First-principles data

With N12-SX, we obtain for Se2S (space group P1) (-2.4% biaxial strain in the (001) plane) a computed lowest direct band-gap energy E_dir of 2.448 eV and a direction-averaged hole mass mh (harmonic mean) of 1.409 mₑ. Calculations on LiCN (space group Pnma) (+3.6% shear strain between [001] and [010]) with WC yield a computed lowest direct band-gap energy E_dir of 5.697 eV. Calculations on Mg2TiO4 (space group P4322) with HSE06 yield a computed lowest direct band-gap energy E_dir of 5.180 eV. Calculations on Li4TeO5 (space group I4/m) with HISS yield a computed lowest direct band-gap energy E_dir of 5.834 eV.